DFT results

mBEEF run on Au3TiMg2(110) surface (No. 123), film thickness 8.9 Å (remark: doubtful: it includes the strain energy of another functional's geometry) finished: specific surface energy = 1.07 J/m²
HSE06 run on ZrSn2F8 (No. 12), bismuth substituting for tin (Bi_Sn), 1/6 substitution (remark: doubtful: differences from other cells or methods may come from unequal k-meshes, smearings or other settings) finished: highest spin moment of any atom = 0.241 Bohr magnetons